First-principles data

Crystal	Space group	Case	Method	Remark	Result
Mn substituting for Ni at the Σ3 (111)[1-10] symmetric tilt grain boundary in CsCl-type NiAl	-	one solute atom per 0.57 nm²	DFT (r2SCAN)	not checked against measurements	Rice-Wang strengthening energy per solute atom (positive = strengthening, negative = embrittling), solute in its most stable site on either fracture surface -0.49 eV; change in ideal work of separation per area, solute in its most stable free-surface site on either side -0.14 J m⁻²; free-surface segregation energy ΔE_seg^FS in NiAl, relative to the solute on a substitutional bulk site, for the most stable site on either fracture surface (negative = segregation favored) -0.91 eV
H-terminated Si(001)-(2×1)	-	reaction SiH3(g) + H* → SiH4(g) (abstraction by a radical) at a surface Si atom, lateral cell area of 2.36 nm²	r²SCAN+rVV10	this method missed its lab check on barriers; a barrierless path may exist	activation barrier from the adsorbed state 0.06 eV; transition-state energy relative to the separated reactants -0.14 eV; ΔE‡_rev (adsorbed products) 0.57 eV; energetic span δE, max(Ej − Ei) with state j after state i, desorption included 0.22 eV
free pair of neutral lithium and cobalt atoms	-	lowest electronic state found, relative to the separated-atom limit	scalar-relativistic r²SCAN	not checked against measurements; r2SCAN's free Co atom has a configuration that isn't the lowest in CCSD(T)	energy relative to the separated atoms at R = 1.1 Å 7.488 eV; energy relative to the separated atoms at R = 1.2 Å 4.670 eV; energy relative to the separated atoms at R = 1.3 Å 2.918 eV; energy relative to the separated atoms at R = 1.4 Å 1.710 eV; energy relative to the separated atoms at R = 1.5 Å 0.787 eV; energy relative to the separated atoms at R = 1.6 Å 0.065 eV
gas-phase reaction Cu(hfac)(cod) → Cu(cod) + hfac	-	cod: 1,5-cyclooctadiene, hfac: hexafluoroacetylacetonate	PBE0-D3(BJ)	not checked against measurements	ΔH_rxn at 298 K 490.0 kJ/mol; ΔrS(298 K, 1 bar) 229 J/(mol K)
BN	F-43m	vacancy of B, charge -1, spin 1, about Cs symmetry, nucleus: B with 4 N at 1.51 to 1.58 Å, 1.51 Å from the atom with the most spin, mean of 2 alike	PBEsol on HSE06 geometries	not a gapped ground state in this method	¹¹B isotropic HFCC -5.70 MHz; ¹¹B anisotropic hyperfine constant b (A∥ = a + 2b) 1.09 MHz; ¹¹B quadrupolar coupling constant CQ -0.55 MHz; N↑ − N↓ in the atom's Voronoi cell 0.000 electrons
[Sb(C6H6O7)(OH)] in water	-	distorted seesaw, singlet, ligand bound by 1 alcohol O and 2 carboxyl O, protonated at carboxyl O ×2; ligand, in any protonation state: citrate	ωB97M-V/SMD//B3LYP-D4 with no outer waters	-	Wiberg bond order from Sb to the ligand's alcohol O 0.65; smallest Wiberg bond index for carboxy O atoms bound to Sb 0.07; largest Wiberg bond index between Sb and a carboxyl O of the ligand 0.53; Wiberg index for the antimony–hydroxide bond 0.76
Dy-substituted wurtzite GaN (33.3% cation-site substitution)	-	unstressed, disorder represented by a single Ga32Dy16N48 quasirandom cell	DFT (LDA)	not checked against measurements	cell length a 3.363 angstrom; cell parameter c 5.264 angstrom
the sublimation 1/2 Zn2(C6H19N4Si)2(Et)2(s) → ZnC8H24N4Si(g) (C6H19N4Si has SMILES CN(C)[Si]([NH-])(N(C)C)N(C)C)	-	molecular crystal, space group P21/c, 2 formula units per primitive cell	r²SCAN+rVV10//rev-vdW-DF2	the same calculation in rev-vdW-DF2 missed its lab check on differences between like compounds	ΔE_sub (static, no vibrations) 160.7 kJ/mol; Δ_subH at 298 K (approximated by static Δ_subE − 2RT) 155.8 kJ/mol